DFT results

r²SCAN predicts that BiI6NaTl2 [R3] has a formation enthalpy of -0.9 eV per atom.
r²SCAN gives an O-for-C substitution in AlCTaZr [P6_3mc] (with 25% oxygen) a unit cell dimension a of 3.135 angstrom, a lattice constant c of 14.51 angstrom, an average distance from the impurity site to the 6 nearest atoms of 2.317 angstrom and a lattice volume change on a per-atom basis of -1.293 %.